{"compound": "Cs2SnBrI3", "space_group": "Immm", "method": "DFT-r2SCAN", "lattice parameter a [Å]": 5.837, "lattice parameter b [Å]": 6.161, "lattice constant c [Å]": 19.42}
{"compound": "delafossite AgInO₂", "method": "DFT-r2SCAN", "isotropic shear modulus μ (Hill approximation) [GPa]": 31.68, "Young's modulus (Voigt–Reuss–Hill average) [GPa]": 87.74, "single-crystal elastic constant C11 [GPa]": 181.8, "single-crystal elastic constant C12 [GPa]": 75.59, "single-crystal elastic constant C13 [GPa]": 86.71, "single-crystal elastic constant C33 [GPa]": 324.5}
{"compound": "tetragonal VPd₂Zn", "space_group": "P4/mmm", "system": "neutral Zn vacancy (Vac_Zn), supercell size: 32 atoms", "method": "DFT-HSE06", "near-Fermi-level density of states (DOS, window half-width ≈ 0.4 eV) [states/eV per atom]": 0.469}
{"compound": "tetragonal Hf₃Mn₂Pd", "space_group": "P4/mmm", "system": "(110) surface plane, 9.0 Å slab", "method": "DFT-r2SCAN", "remark": "doubtful: the cells may differ in a second way, such as a distortion that only some of them made, so their differences needn't come from the stated change", "net magnetic moment μ [μB per atom]": 0.84}
{"compound": "cubic Cu₃N", "space_group": "Pm3̄m", "system": "Pd replacing Cu (Pd_Cu), 1 in every 24 substituted", "method": "WC", "calculated HOMO-LUMO energy gap ΔE_HL [eV]": 0.000}
{"compound": "tetragonal Ag₅Al₂", "space_group": "I4/mmm", "system": "(110) surface plane, 10.8 Å slab", "method": "r2SCAN+D3(BJ)-ATM", "WF [eV]": 4.44}
{"compound": "Sr2Pt3AuGa4", "space_group": "C222", "system": "Ge substituting for Ga (site 1 of 3), 1 in 12", "method": "DFT-r2SCAN", "near-Fermi-level density of states (DOS, window half-width ≈ 0.4 eV) [states/eV per atom]": 0.444}
{"compound": "Li2PdI6", "system": "K substituting for Li in a sheet, 1 in 8", "method": "r2SCAN+rVV10", "calculated largest gap near E_F [eV]": 0.977, "calculated HOMO-LUMO energy gap ΔE_HL [eV]": 0.977}
{"compound": "tetragonal Ta₂AlO₆", "space_group": "P4₂/mnm", "system": "(001) surface plane, 13.4 Å slab", "method": "DFT-r2SCAN", "mean distance to the closest neighbouring atom [Å]": 1.884, "separation of the film's two opposite outermost atomic planes [Å]": 12.30, "shortest interatomic contact [Å]": 1.795}
{"compound": "monoclinic HfTiSnS₆", "space_group": "Cm", "system": "freestanding sheet, 1 monolayer", "method": "DFT (LDA)", "CBM effective mass [m₀]": 0.60}
{"compound": "SrMnRhGe₂", "system": "thin (100)-oriented layer, ~8 Å thick, outermost Mn replaced by Fe", "method": "DFT-r2SCAN", "net magnetic moment μ [μB per atom]": 0.58}
{"compound": "Mn", "space_group": "P63/mmc", "system": "Ni substituting for Mn (site 1 of 2), 4.17% Ni", "method": "DFT-r2SCAN", "lattice parameter a [Å]": 2.458, "lattice constant c [Å]": 11.95, "⟨d_NN⟩ (dopant site, 12-fold coordination) [Å]": 2.452, "volume change per atom [%]": -0.081}
{"compound": "ZrCuAl2", "space_group": "P4/mmm", "system": "neutral Cu vacancy, 32-atom cell", "method": "r2SCAN+SOC", "near-Fermi-level density of states (DOS, window half-width ≈ 0.4 eV) [states/eV per atom]": 0.401}
{"compound": "La3Pt3P2", "space_group": "Cmcm", "system": "(110) surface, 7.8 Å film", "method": "DFT (LDA)", "remark": "doubtful: it includes the strain energy of another functional's geometry", "surface formation energy [J/m^2]": 1.50}
{"compound": "Heusler ZrAu₂In", "system": "neutral Au vacancy (V_Au), relative to the pure elements, supercell of 32 atoms", "method": "r2SCAN+SOC", "remark": "doubtful: it includes the strain energy of another functional's geometry", "formation enthalpy [eV]": 0.67}
{"compound": "monoclinic TiSn₃SAsSe₆", "space_group": "Pm", "system": "intermediate defect pair", "method": "BEEF-vdW", "near-Fermi-level density of states (DOS, window half-width ≈ 0.4 eV) [states/eV per atom]": 0.279}
{"compound": "monoclinic AlMo₆", "space_group": "C2/m", "method": "vdW-DF-C09", "near-Fermi-level density of states (DOS, window half-width ≈ 0.4 eV) [states/eV per atom]": 0.670}
{"compound": "tetragonal Hg₂Zn₃S₄Se", "space_group": "I4̄m2", "system": "(100) surface plane, 7.9 Å slab", "method": "DFT-HSE06", "calculated minimum direct band gap [eV]": 2.159}
{"compound": "tetragonal CuLi₄", "space_group": "I4/m", "method": "r2SCAN+SOC", "near-Fermi-level density of states (DOS, window half-width ≈ 0.4 eV) [states/eV per atom]": 0.362}
{"compound": "monoclinic RbAlS₂", "space_group": "C2", "method": "DFT-r2SCAN", "enthalpy of formation [eV/atom]": -1.52}
{"compound": "triclinic Sr₃Zn₃Al", "space_group": "P1̄", "system": "neutral Zn on the Sr site (Zn_Sr) (7-fold site), relative to the pure elements, supercell of 28 atoms", "method": "DFT-PBEsol", "formation enthalpy [eV]": 0.86}
{"compound": "trigonal Ba₃Hf₂ZrO₉", "space_group": "P3̄m1", "system": "neutral Ba vacancy (V_Ba) (site 2 of 2), supercell size: 45 atoms", "method": "DFT-r2SCAN", "mean radial shift ⟨Δr⟩ of the defect's first neighbours (negative if inward) [Å]": 0.114, "largest displacement of a host atom [Å]": 0.126}
{"compound": "triclinic AgCN₄H₄", "space_group": "P1̄", "system": "neutral H vacancy (V_H) (site 4 of 4), supercell size: 40 atoms", "method": "r2SCAN+D3(BJ)", "mean radial shift ⟨Δr⟩ of the defect's first neighbours (negative if inward) [Å]": 0.117, "largest displacement of a host atom [Å]": 0.278}
{"compound": "tetragonal TiAu₂", "space_group": "I4/mmm", "system": "Mn replacing Ti (Mn_Ti), 1 in every 9 substituted", "method": "DFT-r2SCAN", "near-Fermi-level density of states (DOS, window half-width ≈ 0.4 eV) [states/eV per atom]": 0.500, "degree of spin polarisation around E_F [%]": 31.33, "total spin moment m_s of the cell [μ_B]": 7.716, "maximum spin magnetic moment on a single atom [μ_B]": 4.373}